An H atom (neighbours Ga at 1.60 Å (which has 3 O), Zn at 2.14 Å (4 O), Zn at 2.25 Å (3 O); nearest O at 2.59 and 2.68 Å) at an O vacancy holding one H (charge 0; as H on metal; the missing O was bonded to 1 Ga and 3 Zn; nearest metals Ga at 1.7 Å, Zn at 2.2 Å, Zn at 2.3 Å, Zn at 2.7 Å and Zn at 3.3 Å) in gallium zinc oxide (amorphous, 1 Ga per 5 Zn) was studied in r2SCAN (remark: not checked against measurements; a learned potential made the glass; it may ionize in a larger cell; this form is never the stable one in HSE06), where its ¹H Fermi contact hyperfine coupling equals 10.2 MHz, its principal value of A(¹H) with the smallest magnitude equals 9.3 MHz, its ¹H HFCC (intermediate-magnitude principal component) equals 9.6 MHz and its ¹H hyperfine coupling tensor principal component (largest in magnitude) equals 11.8 MHz.
Within HSE06 on r²SCAN geometries, an H atom (neighbours Ga at 1.83 Å (which has 4 O); nearest O at 2.64 and 2.74 Å; H at 0.908 Å) at an O vacancy holding two H (charge +1; as H2; the missing O was bonded to 1 In and 2 Ga; nearest metals Ga at 2.1 Å, In at 2.5 Å, Ga at 2.6 Å, Ga at 2.9 Å and Ga at 3.4 Å) in amorphous oxide with a metal composition of In:Ga:Zn = 1:4:1 (remark: not checked against measurements; a learned potential made the glass; this form is never the stable one in HSE06) is found to have a ¹H Fermi contact hyperfine coupling of 120 MHz, a principal value of A(¹H) with the smallest magnitude of 99.0 MHz, a ¹H HFCC (intermediate-magnitude principal component) of 100 MHz and a ¹H hyperfine coupling tensor principal component (largest in magnitude) of 160 MHz.
Within LAK on r²SCAN geometries, an H atom (neighbours Zn at 1.65 Å (which has 3 O), In at 2.02 Å (5 O); nearest O at 2.51 and 2.53 Å; H at 1.91 Å) with the most spin in its sphere at an O vacancy holding two H (charge +1; as two H on metals; the missing O was bonded to 3 In and 1 Zn; nearest metals Zn at 1.7 Å, In at 2.3 Å, In at 2.3 Å, In at 2.5 Å and Zn at 3.0 Å) in amorphous InGaZnO₄ (a-InGaZnO₄) (remark: a learned potential made the glass; the structure isn't a minimum in HSE06; this form is never the stable one in HSE06) is found to have a ¹H Fermi contact hyperfine coupling of 643 MHz, a principal value of A(¹H) with the smallest magnitude of 640 MHz, a ¹H HFCC (intermediate-magnitude principal component) of 642 MHz and a ¹H hyperfine coupling tensor principal component (largest in magnitude) of 647 MHz.
An H atom (neighbours Ga at 1.64 Å (which has 3 O), Zn at 1.96 Å (3 O); nearest O at 2.82 and 2.84 Å) at an O vacancy holding one H (charge 0; as H on metal; the missing O was bonded to 2 Ga and 1 Zn; nearest metals Ga at 1.8 Å, Zn at 2.0 Å, Ga at 2.9 Å, Zn at 3.0 Å and Zn at 3.1 Å) in gallium zinc oxide (amorphous, 1 Ga per 1 Zn) was studied in r2SCAN (remark: not checked against measurements; a learned potential made the glass; this form is never the stable one in HSE06), where its ¹H Fermi contact hyperfine coupling equals 21.3 MHz, its principal value of A(¹H) with the smallest magnitude equals 17.7 MHz, its ¹H HFCC (intermediate-magnitude principal component) equals 17.8 MHz and its ¹H hyperfine coupling tensor principal component (largest in magnitude) equals 28.5 MHz.
An H atom (neighbours In at 1.83 Å (which has 4 O), Zn at 1.86 Å (3 O); nearest O at 2.56 and 2.76 Å) at an O vacancy holding two H (charge +1; as two H on metals; the missing O was bonded to 1 In and 3 Zn; nearest metals In at 1.9 Å, Zn at 2.1 Å, Zn at 2.2 Å, Zn at 2.4 Å and In at 3.3 Å) in indium zinc oxide (amorphous, 1 In per 3 Zn) was studied in LAK on r²SCAN geometries (remark: a learned potential made the glass; the structure isn't a minimum in HSE06; this form is never the stable one in HSE06), where its ¹H Fermi contact hyperfine coupling equals 7.2 MHz, its principal value of A(¹H) with the smallest magnitude equals 5.5 MHz, its ¹H HFCC (intermediate-magnitude principal component) equals 5.9 MHz and its ¹H hyperfine coupling tensor principal component (largest in magnitude) equals 10.3 MHz.
An H atom (neighbours Zn at 1.81 Å (which has 4 O), In at 2.05 Å (5 O); nearest O at 2.29 and 2.46 Å) with the most spin in its sphere at interstitial H (charge 0; as H on metal; nearest metals Zn at 1.8 Å, In at 2.0 Å, Zn at 2.8 Å, Zn at 2.9 Å and Zn at 3.0 Å) in indium zinc oxide (amorphous, 1 In per 5 Zn) was studied in r2SCAN (remark: a learned potential made the glass; the structure isn't a minimum in HSE06; this form is never the stable one in HSE06), where its ¹H Fermi contact hyperfine coupling equals 845 MHz, its principal value of A(¹H) with the smallest magnitude equals 841 MHz, its ¹H HFCC (intermediate-magnitude principal component) equals 844 MHz and its ¹H hyperfine coupling tensor principal component (largest in magnitude) equals 850 MHz.
Within HSE06 on r²SCAN geometries, an H atom (neighbours Ga at 1.61 Å (which has 3 O); nearest O at 2.63 and 2.90 Å) at an O vacancy holding one H (charge 0; as H on metal; the missing O was bonded to 1 In, 1 Ga and 2 Zn; nearest metals Ga at 1.8 Å, Zn at 2.3 Å, In at 2.5 Å, Zn at 2.5 Å and Ga at 3.4 Å) in amorphous oxide with a metal composition of In:Ga:Zn = 1:1:2 (remark: not checked against measurements; a learned potential made the glass; this form is never the stable one in HSE06) is found to have a ¹H Fermi contact hyperfine coupling of 39.9 MHz, a principal value of A(¹H) with the smallest magnitude of 32.2 MHz, a ¹H HFCC (intermediate-magnitude principal component) of 32.8 MHz and a ¹H hyperfine coupling tensor principal component (largest in magnitude) of 54.7 MHz.
An H atom (neighbours Zn at 1.67 Å (which has 3 O), In at 2.14 Å (5 O); nearest O at 2.39 and 2.71 Å) at an O vacancy holding one H (charge 0; as H on metal; the missing O was bonded to 3 In and 1 Zn; nearest metals In at 1.9 Å, Ga at 1.9 Å, In at 2.5 Å, In at 3.0 Å and Zn at 3.0 Å) in amorphous oxide with a metal composition of In:Ga:Zn = 4:1:1 was studied in HSE06 on r²SCAN geometries (remark: not checked against measurements; a learned potential made the glass; the structure isn't a minimum in HSE06; it may ionize in a larger cell; this form is never the stable one in HSE06), where its ¹H Fermi contact hyperfine coupling equals 85 MHz, its principal value of A(¹H) with the smallest magnitude equals 81.0 MHz, its ¹H HFCC (intermediate-magnitude principal component) equals 82.0 MHz and its ¹H hyperfine coupling tensor principal component (largest in magnitude) equals 90.0 MHz.
An H atom (neighbours Ga at 1.64 Å (which has 3 O), Ga at 2.05 Å (3 O); nearest O at 2.56 and 2.73 Å) at an O vacancy holding one H (charge 0; as H on metal; the missing O was bonded to 3 Ga; nearest metals Ga at 1.8 Å, Ga at 2.2 Å, Ga at 2.2 Å, Ga at 3.0 Å and Ga at 3.2 Å) in amorphous Ga₂O₃ (a-Ga₂O₃) was studied in HSE06 on r²SCAN geometries (remark: not checked against measurements; a learned potential made the glass; this form is never the stable one in HSE06), where its ¹H Fermi contact hyperfine coupling equals -6.1 MHz, its principal value of A(¹H) with the smallest magnitude equals -21.7 MHz, its ¹H HFCC (intermediate-magnitude principal component) equals -22.7 MHz and its ¹H hyperfine coupling tensor principal component (largest in magnitude) equals 26.1 MHz.
An H atom (neighbours Ga at 1.78 Å (which has 5 O); nearest O at 2.40 and 2.46 Å) with the most spin in its sphere at interstitial H (charge 0; as H on metal; nearest metals Ga at 1.8 Å, Ga at 2.5 Å, Zn at 2.7 Å, Zn at 3.1 Å and Zn at 3.3 Å) in amorphous In-Ga-Zn oxide (In:Ga:Zn = 1:3:6) was studied in HSE06 on r²SCAN geometries (remark: a learned potential made the glass; this form is never the stable one in HSE06), where its ¹H Fermi contact hyperfine coupling equals 1040 MHz, its principal value of A(¹H) with the smallest magnitude equals 1035 MHz, its ¹H HFCC (intermediate-magnitude principal component) equals 1038 MHz and its ¹H hyperfine coupling tensor principal component (largest in magnitude) equals 1046 MHz.
An H atom (neighbours Ga at 1.55 Å (which has 3 O), Ga at 2.18 Å (3 O); nearest O at 2.46 and 2.74 Å) at an O vacancy holding one H (charge 0; as H on metal; the missing O was bonded to 3 Ga; nearest metals Ga at 1.7 Å, Ga at 1.8 Å, Ga at 2.0 Å, Ga at 3.2 Å and Ga at 3.5 Å) in amorphous Ga-Zn oxide (Ga:Zn = 5:1) was studied in HSE06 on r²SCAN geometries (remark: not checked against measurements; a learned potential made the glass; this form is never the stable one in HSE06), where its ¹H Fermi contact hyperfine coupling equals 106 MHz, its principal value of A(¹H) with the smallest magnitude equals 99.0 MHz, its ¹H HFCC (intermediate-magnitude principal component) equals 102 MHz and its ¹H hyperfine coupling tensor principal component (largest in magnitude) equals 118 MHz.
Within LAK on r²SCAN geometries, an H atom (neighbours In at 1.91 Å (which has 5 O), Ga at 1.95 Å (4 O); nearest O at 1.99 and 2.27 Å) at interstitial H (charge 0; as H on metal; nearest metals In at 1.9 Å, Ga at 2.0 Å, Zn at 2.4 Å, In at 3.5 Å and Zn at 3.6 Å) in amorphous oxide with a metal composition of In:Ga:Zn = 3:1:1 (remark: a learned potential made the glass; the structure isn't a minimum in HSE06; this form is never the stable one in HSE06) is found to have a ¹H Fermi contact hyperfine coupling of 645 MHz, a principal value of A(¹H) with the smallest magnitude of 641 MHz, a ¹H HFCC (intermediate-magnitude principal component) of 645 MHz and a ¹H hyperfine coupling tensor principal component (largest in magnitude) of 650 MHz.
An H atom (neighbours Zn at 1.66 Å (which has 3 O), Zn at 1.80 Å (4 O); nearest O at 2.38 and 2.61 Å) at interstitial H (charge 0; as H on metal; nearest metals Zn at 1.7 Å, Zn at 1.8 Å, Zn at 2.5 Å, Zn at 3.1 Å and In at 3.3 Å) in indium zinc oxide (amorphous, 1 In per 2 Zn) was studied in r2SCAN (remark: a learned potential made the glass; the structure isn't a minimum in HSE06; this form is never the stable one in HSE06), where its ¹H Fermi contact hyperfine coupling equals 311 MHz, its principal value of A(¹H) with the smallest magnitude equals 310 MHz, its ¹H HFCC (intermediate-magnitude principal component) equals 311 MHz and its ¹H hyperfine coupling tensor principal component (largest in magnitude) equals 313 MHz.
Within HSE06 on r²SCAN geometries, an H atom (neighbours Ga at 1.91 Å (which has 4 O), In at 2.43 Å (4 O); nearest O at 2.13 and 2.41 Å) with the most spin in its sphere at interstitial H (charge 0; as H on metal; nearest metals Ga at 1.9 Å, In at 2.4 Å, In at 2.5 Å, In at 2.6 Å and Ga at 2.9 Å) in amorphous oxide with a metal composition of In:Ga:Zn = 3:2:1 (remark: a learned potential made the glass; this form is never the stable one in HSE06) is found to have a ¹H Fermi contact hyperfine coupling of 1071 MHz, a principal value of A(¹H) with the smallest magnitude of 1065 MHz, a ¹H HFCC (intermediate-magnitude principal component) of 1070 MHz and a ¹H hyperfine coupling tensor principal component (largest in magnitude) of 1077 MHz.
An H atom (neighbours Ga at 1.60 Å (which has 3 O), Zn at 1.85 Å (3 O); nearest O at 2.64 and 2.65 Å) at an O vacancy holding two H (charge +1; as one H on metal and a hydroxyl; the missing O was bonded to 2 Ga and 2 Zn; nearest metals Zn at 1.7 Å, Ga at 1.9 Å, Ga at 2.3 Å, Zn at 2.5 Å and Ga at 3.4 Å) in amorphous oxide with a metal composition of In:Ga:Zn = 1:3:2 was studied in HSE06 on r²SCAN geometries (remark: not checked against measurements; a learned potential made the glass; it may ionize in a larger cell; this form is never the stable one in HSE06), where its ¹H Fermi contact hyperfine coupling equals 39.7 MHz, its principal value of A(¹H) with the smallest magnitude equals 30.7 MHz, its ¹H HFCC (intermediate-magnitude principal component) equals 32.1 MHz and its ¹H hyperfine coupling tensor principal component (largest in magnitude) equals 56.3 MHz.
An H that isn't a hydroxyl's at an O vacancy holding one H (charge 0; with one electron trapped on metals) in gallium zinc oxide (amorphous, 1 Ga per 2 Zn) was studied in LAK on r²SCAN geometries (remark: not checked against measurements; a learned potential made the glass; such forms are almost never the stable ones; some sites may ionize in a larger cell), where its site-averaged isotropic hyperfine constant of ¹H (10 sites) equals 19 MHz, its lowest of 10 site values of the isotropic ¹H hyperfine parameter equals -1 MHz, its A_iso(¹H) (maximum of 10 sites) equals 54 MHz, its 1σ dispersion in the isotropic part of the ¹H hyperfine tensor over 10 sites equals 20 MHz, its isotropic ¹H hyperfine coupling (mean over the 3 sites where it's bonded to 1 Ga and 1 Zn) equals 18 MHz and its isotropic ¹H hyperfine coupling (mean over the 3 sites where it's bonded to 2 Zn) equals 13 MHz.
An H atom (neighbours Zn at 1.78 Å (which has 4 O), Zn at 1.79 Å (3 O); nearest O at 2.38 and 2.42 Å) with the most spin in its sphere at interstitial H (charge 0; as H on metal; nearest metals Zn at 1.8 Å, Zn at 1.8 Å, Ga at 3.1 Å, In at 3.1 Å and Zn at 3.2 Å) in amorphous oxide with a metal composition of In:Ga:Zn = 1:1:4 was studied in r2SCAN (remark: a learned potential made the glass; the structure isn't a minimum in HSE06; this form is never the stable one in HSE06), where its ¹H Fermi contact hyperfine coupling equals 685 MHz, its principal value of A(¹H) with the smallest magnitude equals 683 MHz, its ¹H HFCC (intermediate-magnitude principal component) equals 685 MHz and its ¹H hyperfine coupling tensor principal component (largest in magnitude) equals 687 MHz.
An H atom (neighbours Ga at 1.94 Å (which has 4 O), Ga at 2.15 Å (4 O); nearest O at 2.29 and 2.37 Å; H at 0.910 Å) at an O vacancy holding two H (charge +1; as H2; the missing O was bonded to 4 Ga; nearest metals Ga at 1.9 Å, Ga at 2.2 Å, Ga at 2.3 Å, Ga at 2.3 Å and Ga at 3.3 Å) in amorphous In-Ga oxide (In:Ga = 1:2) was studied in LAK on r²SCAN geometries (remark: not checked against measurements; a learned potential made the glass; this form is never the stable one in HSE06), where its ¹H Fermi contact hyperfine coupling equals 316 MHz, its principal value of A(¹H) with the smallest magnitude equals 308 MHz, its ¹H HFCC (intermediate-magnitude principal component) equals 310 MHz and its ¹H hyperfine coupling tensor principal component (largest in magnitude) equals 329 MHz.